First-principles data

ωB97X-D3(BJ) gives the reaction of ScCl$_{3}$ with N$_{2}$H$_{4}$ to form Sc(NH$_{2}$NH)Cl$_{2}$ and HCl in the gas phase a Sc-N distance (new bond in the first product) of 1.95 Å, a Sc-N Mayer bond order (new bond in the first product) of 1.28, a Hirshfeld charge on the Sc in the first product of 0.62 e, a H-Cl distance (new bond in the second product) of 1.28 Å and a H-Cl Mayer bond order (new bond in the second product) of 0.99.